Calculated properties

When Sn$_2$PbZnTe$_4$ (space group No. 10) is calculated with DFT-HSE06, the computed band-gap energy is 0.0 eV.